First-principles data

BaRh₆Si₄ (space group P-6m2, #187) | PBEsol | compression modulus: 193 GPa
TaTi₂Nb₁₂ (space group I4/m, #87) | r2SCAN+SOC | near-Fermi-level density of states (DOS, window half-width ≈ 0.4 eV): 1.397 states/eV per atom | TiNb₄–TaNb₄ mixing energy (I4/m endmembers as reference): 0.668 meV atom⁻¹
SrCa₂LaIr (space group P4/mmm, #123), scandium atom occupying a strontium lattice site, 25% Sc | r2SCAN | unit-cell parameter a: 5.736 angstrom | lattice parameter c: 5.492 angstrom | mean distance between the dopant and its 12 nearest neighbours: 3.872 angstrom | volume change per atom: -2.549 %
CrB-type niobium monoboride (space group Cmcm, #63), magnesium atom occupying a niobium lattice site, 1 in 14 | r2SCAN | substitution energy E_sub: 2.53 eV